At the r2SCAN level, ordered Sn₀.₂₅Ge₀.₇₅ (space group R3m) shows a unit-cell parameter a of 4.180 angstrom, a unit-cell edge length c of 20.50 angstrom, a calculated density of 5.404 g/cc, an average distance from each atom to its closest neighbor of 2.510 angstrom and a closest contact distance among atoms other than hydrogen of 2.456 angstrom. At the r²SCAN+rVV10 level, an ultrathin sheet of ZrSeS₂ (space group Pm) (1 monolayer) shows a calculated band gap Eg of 1.2 eV. At the PBEsol level, ThCr2Si2-type SrCo₂P₂(101) surface (3.5-Å-thick slab) (remark: doubtful) shows a density of states within about 0.2 eV of the Fermi energy of 0.745 states/eV per atom and a degree of spin polarisation around EF of -44.04 %. According to PBE, the (11-20) surface of B2NP (space group R3m) (8.7 Å film) has a γ_surf of 0.4 J/m^2. According to PBE+D3(BJ), Bi on the Te site (BiTe) (site 4 of 8) in ordered W₀.₅Mo₀.₅Te₂ (space group Pm) (substituted fraction x = 1/16) has a unit-cell parameter a of 6.301 angstrom, a cell parameter along the b axis of 3.470 angstrom, a unit-cell edge length c of 13.30 angstrom, a mean dopant-site bond length (CN = 3) of 2.849 angstrom and a change in cell volume per atom of -0.393 %. At the HSE06 level, a neutral Sb-site vacancy (VSb) (next to 1 Ga and 3 In) in In₂GaAlSb₄ (space group Pm) (32 atoms per supercell) (remark: doubtful) shows a total magnetization of the cell of 0.000 μB and a largest single-site spin moment (m_max) of 0.000 μB. At the PBE level, WTiO₄(001) surface (space group P2/c) (7.3-Å-thick slab) shows an average distance from each atom to its closest neighbor of 1.901 angstrom, a film thickness t from the outermost nuclear positions of 6.644 angstrom and a shortest interatomic contact of 1.794 angstrom. According to PBE, a neutral Pt-site vacancy (VPt) in a sheet of platinum diselenide (36 atoms per supercell) has a distance between the outermost atomic planes of 3.678 angstrom, an avg. 1NN radial relaxation around the defect (+ outward, − inward) of -0.096 angstrom and a largest displacement magnitude among host-lattice atoms of 0.651 angstrom. According to r2SCAN, norsethite BaMgC₂O₆(112̄0) surface (space group R3̄m) (10.1-Å-thick slab) has an average distance from each atom to its closest neighbor of 1.499 angstrom, a film thickness t from the outermost nuclear positions of 9.519 angstrom and a shortest interatomic contact of 1.257 angstrom. According to r2SCAN, hcp copper(101̄0) surface (6.6-Å-thick slab) has a density of states within about 0.2 eV of the Fermi energy of 0.350 states/eV per atom. At the r2SCAN level, a sheet of TaSnSe4 (space group P2/m) (1 layer) shows a work function of 5.4 eV. At the optB88-vdW level, CaPbB₄C₄ (space group I422) (remark: doubtful: the cell and its end members may not have kept one structure) shows a ΔE_mix vs. I4/mcm CaB₂C₂ and I4/mcm PbB₂C₂ of 22.60 meV atom⁻¹. At the r²SCANh level, TiPI (space group P3m1) shows a calculated largest Eg near the Fermi energy of 1.389 eV and a calculated highest occupied to lowest unoccupied eigenvalue gap of 1.389 eV. According to PBE, α-quartz germanium dioxide (space group P3₁21) has a unit-cell parameter a of 5.086 angstrom, a unit-cell edge length c of 5.787 angstrom, a calculated density of 4.020 g/cc, an average distance from each atom to its closest neighbor of 1.780 angstrom and a shortest interatomic contact of 1.780 angstrom. As measured, it has a = 4.97, c = 5.65 Å (low-quartz structure, hexagonal) and a density of 4.25 g/cm³ (hexagonal, 298 K). At the PBEsol level, Fe3MnPtNi (space group P4mm) (remark: doubtful) shows a magnetization M of 1.0 μB/atom. At the PBE level, B1 yttrium antimonide(001) surface (12.4-Å-thick slab) shows an average distance from each atom to its closest neighbor of 3.060 angstrom, a film thickness t from the outermost nuclear positions of 9.570 angstrom and a shortest interatomic contact of 3.012 angstrom. At the r2SCAN level, Ni on the vanadium site (Ni_V) in V₂HfMoO₈ (space group Cmmm) (substituted fraction x = 1/4) shows a density of states within about 0.4 eV of the Fermi energy of 0.324 states/eV per atom, a degree of spin polarisation around EF of 88.67 %, a total magnetization of the cell of 7.017 μB and a largest single-site spin moment (m_max) of 1.625 μB. According to PBE, Si₆CGe₅ (space group Cm) has a mean Ge NN distance of 2.335 angstrom. According to EAM (force field), Ti₂Ag(001) surface (space group I4/mmm) (11.9-Å-thick slab) has a γ_surf of 1.7 J/m^2. At the PET-OMAD-S (machine-learned potential) level, ordered Ta₀.₅Nb₀.₅N(101̄0) surface (space group P3̄m1) (7.5-Å-thick slab) shows a γ_surf of 2.0 J/m^2. At the PBEsol level, In₂AlP₃(100) surface (space group I4̄m2) (8.1-Å-thick slab) shows a γ_surf of 0.8 J/m^2. According to SevenNet-0 (machine-learned potential), neutral antisite Se on the Ga sublattice (SeGa) in a sheet of gallium selenide (36-atom supercell, Se-rich conditions) has an E_f of 0.7 eV. According to PBE, HgCd₂SeTe₂(100) surface (space group I4̄m2) (6.9-Å-thick slab) has an average distance from each atom to its closest neighbor of 2.744 angstrom, a film thickness t from the outermost nuclear positions of 5.087 angstrom and a shortest interatomic contact of 2.647 angstrom. At the LDA level, HgZnSeTe(112̄0) surface (space group R3m) (6.4-Å-thick slab) shows an ionization potential (IP) of 5.4 eV. According to PBE+D3, an ultrathin sheet of ordered InTe₀.₅Se₀.₅ (space group R3m) (1 monolayer) (remark: doubtful) has a conduction band minimum below the vacuum level of 3.8 eV. According to PBE, MnP-type zirconium monotelluride(100) surface (11.1-Å-thick slab) has a γ_surf of 1.3 J/m^2. At the rev-vdW-DF2 level, an ultrathin sheet of ordered GeS₀.₅Se₀.₅ (space group Pmc2₁) (4L) shows an average distance from each atom to its closest neighbor of 2.488 angstrom, a distance between the outermost atomic planes of 18.80 angstrom and an average layer-to-layer distance of 5.390 angstrom. At the SevenNet-0+D3(BJ) (machine-learned potential) level, a neutral interstitial Cu atom (Cuᵢ) in CdI2-type tin diselenide (27-atom supercell, Se-rich conditions) shows an E_f of 0.3 eV. At the r2SCAN level, LaTh₃Zn₂(110) surface (space group Fmm2) (7.3-Å-thick slab) shows an average distance from each atom to its closest neighbor of 2.990 angstrom, a film thickness t from the outermost nuclear positions of 5.946 angstrom and a shortest interatomic contact of 2.752 angstrom. According to LDA, Ti₄CrWN₆ (space group C2/m) (remark: doubtful: it includes the strain energy of another functional's geometry) has a formation energy per atom of -1.6 eV atom⁻¹. At the MACE-MPA-0 (machine-learned potential) level, a neutral C-site vacancy (VC) (next to 1 Si) in SnCSi (space group P3m1) (pure-element reservoirs, 24-atom supercell) shows an E_f of 0.2 eV. According to PBE+D3(BJ), a sheet of ZrTe2 (space group P-3m1) (4 layers) has a work function of 4.9 eV.